[r²SCAN] MnSe4Tb2 in Fd-3m (remark: 4f moments left out): largest atomic moment = 4.37 μB, magnetisation = 0.00 T, lead of parallel spins over the best other order = -4 meV per magnetic atom
[r²SCAN+U] BiMn2O6P in Pnma: largest atomic moment = 4.17 μB, magnetisation = 0.00 T, lead of parallel spins over the best other order = -15 meV per magnetic atom
[r²SCAN] SiV3 in P42/n: largest atomic moment = 0.52 μB, magnetisation = 0.00 T, size of the spin polarisation at Fermi level = 0.00 %, lead of parallel spins over the best other order = -11 meV per magnetic atom
[r²SCAN] L21 GaIr2Mn: largest atomic moment = 3.74 μB, magnetisation = 0.00 T, size of the spin polarisation at Fermi level = 0.00 %, lead of parallel spins over the best other order = -40 meV per magnetic atom
[r²SCAN] CMgNi3 in Pm-3m (remark: the magnetic order is undecided): largest atomic moment = 0.16 μB, magnetisation = 0.12 T, size of the spin polarisation at Fermi level = 65 %, lead of parallel spins over the best other order = 1 meV per magnetic atom
[r²SCAN] CoCuS4 in P21/c (remark: the magnetic order is undecided): largest atomic moment = 0.78 μB, magnetisation = 0.05 T, size of the spin polarisation at Fermi level = 57 %, lead of parallel spins over the best other order = 3 meV per magnetic atom
[PBEsol] AlN2Zr4 in P63/mmc (remark: the magnetic order is undecided): largest atomic moment = 0.07 μB, magnetisation = 0.05 T, size of the spin polarisation at Fermi level = 18 %
[r²SCAN+U] Co2MgO8Tc2 in Imm2: largest atomic moment = 1.22 μB, magnetisation = 0.00 T, lead of parallel spins over the best other order = -53 meV per magnetic atom
[r²SCAN] N3Sc4Zn in P63/mmc: largest atomic moment = 0.04 μB, magnetisation = 0.03 T, size of the spin polarisation at Fermi level = 42 %
[r²SCAN+rVV10] GaY2 in Pnma: largest atomic moment = 0.22 μB, magnetisation = 0.14 T, size of the spin polarisation at Fermi level = 30 %, lead of parallel spins over the best other order = 15 meV per magnetic atom
[r²SCAN] CFe2Mn3Si in Cmcm: largest atomic moment = 3.33 μB, magnetisation = 0.00 T, size of the spin polarisation at Fermi level = 0.00 %, lead of parallel spins over the best other order = -68 meV per magnetic atom
[r²SCAN] Mo2O6V in P42/mnm: largest atomic moment = 1.14 μB, magnetisation = 0.00 T, lead of parallel spins over the best other order = -21 meV per magnetic atom
[r²SCAN] LiMn2O11P3 in C2 (remark: the magnetic order is undecided): largest atomic moment = 3.24 μB, magnetisation = 0.00 T, lead of parallel spins over the best other order = 0.0 meV per magnetic atom
[r²SCAN] ScTiN in Pmc21: largest atomic moment = 1.30 μB, magnetisation = 0.00 T, size of the spin polarisation at Fermi level = 0.00 %, lead of parallel spins over the best other order = -10 meV per magnetic atom
[r²SCAN+U] O6Sr2TaV in I4/m: largest atomic moment = 1.47 μB, magnetisation = 0.00 T, lead of parallel spins over the best other order = -32 meV per magnetic atom
[r²SCAN+rVV10] Ag6Cl12Cr in R-3 (remark: the magnetic order is undecided): largest atomic moment = 2.65 μB, magnetisation = 0.08 T, size of the spin polarisation at Fermi level = 16 %, lead of parallel spins over the best other order = -6 meV per magnetic atom